DFT results

Crystal & Symmetry & System & Method & Remark & Result \\
\hline
amorphous HfO₂ surface bearing 6.7 OH groups per nm² & - & reaction MoO2Cl2 → MoO2Cl* + Cl* at a full inhibitor layer of butylphosphonic acid (bound by BuPO3H2 + OH* → PC4H10O3* + H2O; 3.3 per nm²), 1.19 nm² supercell & ωB97M-V//r2SCAN+rVV10 & not checked against measurements; one patch of a glass that a learned potential made & E(adsorbed products) − E(separated reactants) -1.01 eV \\
the reaction CH3OH* + Br* → CH3O* + HBr* on Mo(110) precovered with 5.3 Br per nm² & - & 1.12 nm² cell & harmonic transition-state theory on optB88-vdW//rev-vdW-DF2 & the same calculation in rev-vdW-DF2 missed its lab check on clean surfaces' barriers; the layer rearranges into a higher form than its reference, and a lower one may exist & log10 of the site-normalized forward rate constant in s⁻¹ at unit coverages, 200 °C 0.3; log10 of the site-normalized forward rate constant in s⁻¹ at unit coverages, 300 °C 2.5; log10 of the site-normalized forward rate constant in s⁻¹ at unit coverages, 400 °C 4.0; log10 of the site-normalized backward rate constant in s⁻¹ at unit coverages, 300 °C 8.0 \\
AlB2-type VB₂ & - & r2SCAN lattice parameters and atomic positions & HSE06 + Boltzmann transport with a constant mean free path & the same calculation in r2SCAN missed its lab check & ordinary RH at 295 K (H ∥ a, low-field limit, negative if electron-like) 0.096 ×10⁻¹⁰ m³/C; low-field ordinary Hall coefficient RH at 295 K for B ∥ c -0.008 ×10⁻¹⁰ m³/C; directionally averaged low-field Hall coefficient R0 at T = 295 K 0.061 ×10⁻¹⁰ m³/C \\
polar Pca2₁ Hf₀.₅Zr₀.₅O₂ with cation-site fractions of 3.12% Lu and 3.12% Ta & - & fully relaxed at zero stress, one Hf₁₅Zr₁₅LuTaO₆₄ special quasirandom structure, uniform switching path that exchanges the polar and spacer layers & r2SCAN meta-GGA & not checked against measurements; another path to the same state is lower & polarization reversal barrier 64.1 meV per formula unit \\
Ti(HI)N adsorbed on N/Ti-terminated TiN(100) & - & - & rev-vdW-DF2 & - & shortest Ti–N bond length between adsorbate and surface 1.96 Å; d_min(Ti_ads-Ti_surf) 2.75 Å; shortest N–Ti bond length between adsorbate and surface 1.88 Å; Ti–I bond length in the adsorbate 2.76 Å; I–H bond length in the adsorbate 1.77 Å; Ti–N bond length in the adsorbate 1.74 Å \\
tetragonal (P42/nmc) Hf0.5Zr0.5O2 & - & clamped to the polar phase's (111) plane at -3% biaxial strain, in its own lowest orientation, one quasi-random Hf16Zr16O64 cell & r2SCAN+rVV10 & not checked against measurements; the tetragonal cell is distorted, and is tetragonal only on average & calculated Eg 5.0 eV \\
an isolated pair of neutral Rh and W atoms & - & lowest electronic state found, classical scattering by the repulsive part of the potential, by centre-of-mass energy & scalar-relativistic r2SCAN & not checked against measurements & MTCS at 100 eV 4.75 Å²; MTCS at 300 eV 3.25 Å²; MTCS at 1000 eV 1.95 Å²; MTCS at 3000 eV 1.11 Å² \\
GaAs & - & Hf replacing Ga (HfGa) & r2SCAN meta-GGA & - & number of unpaired electrons (q = +1) 0.0; number of unpaired electrons (q = 0) 1; m_loc(Hf), q = 0, PAW-sphere projection 0.46 μ_B \\
La substituting for Hf at the 180° domain wall on (110) in ferroelectric orthorhombic (Pca2_1) Hf₀.₅Zr₀.₅O₂ & - & with the tetragonal pattern reversed and the polar layers in register, cations ordered in planes that alternate along c, charge -1, defect at (0.5, 0.5, 0) of the non-polar parent's cell, one defect per 74 Å² of wall & LDA on r2SCAN+rVV10 geometries & not checked against measurements; uncorrected for its images' field, which can attract the wall & defect–wall interaction energy, with attraction counted as positive 0.360 eV; energy difference between the two domains (absolute value) 0.000 eV \\
zinc-blende AlAs & F-43m & vacancy of As next to interstitial H, in its lowest form at each charge & HSE06 hybrid DFT & not checked against measurements & defect relaxation volume for q = 0 -17.6 Å^3; (dE_f/dε_∥)_min over orientations, (001) biaxial strain, tension positive, q = 0 7 meV/%; largest (most positive or least negative) strain derivative of the formation energy among defect orientations, (001) biaxial tension, q = 0 248 meV/%; lowest slope of formation energy vs. tensile strain among defect orientations, uniaxial stress along [110], charge 0 4 meV/%; dE_f/dε for uniaxial stress ∥ [110] (ε > 0 in tension, q = 0, max. over orientations) 131 meV/% \\
cassiterite (SnO₂) & - & Pt in an interstitial position (Ptᵢ) & r2SCAN meta-GGA & - & Bader charge of the Pt atom in charge state +4 1.48 e; Bader charge of the Pt atom in charge state +3 1.11 e; Bader charge of the Pt atom in charge state +2 0.73 e \\
electron-impact cracking of GeCl₄(NH₃) gas to GeCl₄⁺ + NH₃ + 2e⁻ & - & - & PBE0-D3(BJ)//ωB97X-D3(BJ) & not checked against measurements & thermochemical threshold at 0 K 11.31 eV \\
low-density amorphous InGaZnO₄ (5.53 g/cm³) & - & H atom (of a hydroxyl; nearest O at 0.967 and 2.46 Å; its O has Ga at 1.98 Å (which has 5 O), Zn at 2.04 Å (5 O), Ga at 2.26 Å (5 O)) at interstitial H (charge +1; as a hydroxyl; nearest metals Zn at 2.4 Å, Ga at 2.6 Å, Ga at 2.6 Å, In at 3.1 Å and Zn at 3.2 Å) & HSE06 on r2SCAN geometries & such values missed their lab check, which had only other elements; a learned potential made the glass & electric quadrupole coupling constant C_Q of the ²H nucleus 0.300 MHz; electric field gradient asymmetry parameter 0.03 \\
bare RuAl(110) & - & F atom (bonded to W, and to Ru of the surface) of intact adsorbed WF6, coverage 1.00 per nm² & r2SCAN+rVV10 & partly dissociated, with a bond stretched by over 18%; at best metastable, as a reacted form is lower & F-W bond distance 1.93 Å; adsorbate–substrate bond distance d(F–Ru) 2.28 Å; height z (z = 0 at the top heavy atom of the adsorbate-free surface) 2.3 Å \\
bare Cu(111) & - & trichloro(propyl)silane adsorbed, 0.88 nm² cell & r2SCAN+rVV10 & - & shift in the slab cell's dipole moment caused by adsorption (positive end towards vacuum counted as positive) 0.22 e Å; work-function shift on adsorption -0.44 eV; shift in the adsorption energy due to zero-point vibrations -0.02 eV; ΔS_ads^harm at 250 °C, 1 bar -174 J/(mol K) \\
scandium-doped ZrO₂ in the polar Pca2_1 phase, Sc on 6.25% of cation sites with compensating V_O on 1.56% of O sites & - & fully relaxed, one Zr₃₀Sc₂O₆₃ special quasirandom structure (SQS), single-domain, x_1 along the long axis and x_3 along P, with P referenced to fluorite & DFT (PBEsol) & not checked against measurements & piezoelectric stress constant e33 -1.35 C m⁻²; piezoelectric stress constant e31 -1.28 C m⁻²; piezoelectric stress constant e32 -1.63 C m⁻²; piezoelectric stress constant e15 -0.21 C m⁻²; piezoelectric stress constant e24 0.76 C m⁻² \\
AlH(CH₃)Cl* dissociation to Al(CH₃)Cl* + H* on the CoAl(110) surface exposing both Al and Co & - & - & RPBE//rev-vdW-DF2 & this method puts whole depositions too far uphill & reaction energy at infinite separation of the adsorbed species -0.11 eV \\
erbium-doped Hf₀.₅Zr₀.₅O₂ in the polar Pca2_1 phase, Er on 6.25% of cation sites with compensating V_O on 1.56% of O sites & - & (001)-oriented film, ε = +2% (biaxial), one Hf₁₅Zr₁₅Er₂O₆₃ special quasirandom structure, monodomain, x1 along the long cell axis, x3 along P referenced to fluorite & DFT (PBEsol) & not checked against measurements & stiffness tensor element c44 76 GPa; stiffness tensor element c55 61 GPa; stiffness tensor element c66 92 GPa \\
amorphous Al2O3 with 7.2 OH per nm² & - & reaction O-[C4H12NSi]* + Mo(NtBu)2(NMe2)2 → O-Mo(NtBu)2(NMe2)* + [C4H12NSi]NMe2 (Mo(NtBu)2(NMe2)2 = bis(tert-butylimido)bis(dimethylamido)molybdenum) at a full inhibitor layer of bis(dimethylamino)dimethylsilane (bound by SiMe2(NMe2)2 + H* → SiC4H12N* + C2H7N; 1.8 per nm²), 1.11 nm² cell, gas at 10 Pa & transition-state theory on HSE06-D3(BJ)//r2SCAN+rVV10 & not checked against measurements; a higher saddle may lie on the way; an unconfirmed saddle; crowded by its periodic images; one patch of a glass that a learned potential made; the slab has a lower form; with estimated vibrations & log10[k(250 °C)/s⁻¹] for the adsorbed precursor state reacting -26.0 \\
Pd₂YSi & Pnma, no. 62 & crystal structure from r²SCAN, lattice constants ordered c < b < a & PBEsol + Boltzmann transport with a constant mean free path & the same calculation in r2SCAN missed its lab check; so anisotropic that a polycrystal's value can lie far from the mean & apparent carrier concentration from the magnitude of the mean Hall coefficient at 295 K 1.99 ×10²² cm⁻³; Hall mobility at 295 K normalized to a 1 nm mean free path 1.08 cm2/V·s \\
Heusler InAg₂Li & - & r2SCAN lattice parameters and atomic positions & DFT (PBEsol) & - & specific Sharvin conductance, (001) plane 0.799 ×10¹⁵ S/m²; specific Sharvin conductance, (110) plane 0.770 ×10¹⁵ S/m²; specific Sharvin conductance, (111) plane 0.796 ×10¹⁵ S/m² \\
the gas-phase dissociation HC3N → CHCC + N & - & parent molecule: cyanoacetylene & PBE0-D3(BJ)//ωB97X-D3(BJ) & not checked against measurements & bond dissociation energy (BDE) at 0 K 8.35 eV \\
rutile TiO₂ with 2 Ti replaced by Al and 1 oxygen vacancy in a supercell of 8 formula units & - & lowest-energy configuration found, (100) film under +2% biaxial strain, space group P1, ideal rutile axes & DFT (PBEsol) & the same calculation in r2SCAN+rVV10 missed its lab check; the cell is polar, so this may be a frozen ferroelectric's response; r2SCAN+rVV10 missed a lab check of how strain shifts anatase's soft mode; undoped rutile TiO2 comes out much too soft & soft-mode frequency (E ∥ a) 261 cm^-1; soft-mode frequency (E ∥ b) 258 cm^-1; ω_soft (E ∥ c) 118 cm^-1; proportion of the ionic dielectric response along a arising from the soft phonon 0.20; ratio of the soft-mode dielectric strength to the ionic permittivity along b 0.12; proportion of the ionic dielectric response along c arising from the soft phonon 0.73 \\
gas-phase reaction Zr(MeCp)(NMe2)3 → Zr(MeCp)(NMe2)2 + NMe2 & - & - & PBE0-D3(BJ) & not checked against measurements & enthalpy of bond dissociation at 298 K 332.5 kJ mol⁻¹; ΔrS(298 K, 1 bar) 197 J/(mol K) \\